HSE03 run on tetragonal TaPd2Ni (space group P4/mmm), (001)-plane biaxial strain: -3.6% finished: magnetic moment = 0.25 Bohr magnetons per atom
r2SCAN+rVV10 run on rhombohedral MgMnC2O6 (space group R-3), (10-10)-plane biaxial strain: -0.5% finished: magnetic moment = 0.50 Bohr magnetons per atom
WC run on cubic MnFeGa2 (space group Fm-3m), fixed MnFeAl2 cell finished: magnetic moment = 0.69 Bohr magnetons per atom
r2SCAN+rVV10+SOC run on hexagonal VWS2Te2 (space group P-6m2) finished: magnetic moment = 0.19 Bohr magnetons per atom
HSE06 run on orthorhombic Cs2Ni2CoS4 (space group Fmmm) finished: magnetic moment = 0.11 Bohr magnetons per atom
TASK run on hexagonal CsGdO2 (space group P6_3/mmc) finished: magnetic moment = 1.75 Bohr magnetons per atom
PBEsol+SOC run on tetragonal dimanganese antimonide (space group P4/nmm) (remark: not the ground state) finished: magnetic moment = 1.61 Bohr magnetons per atom; vs experiment: saturation moment per atom = 0.627 μB (tetragonal)
PBEsol run on La2CrMoO8 (space group C2), +3% uniaxial strain along [001], other dimensions held finished: magnetic moment = 0.17 Bohr magnetons per atom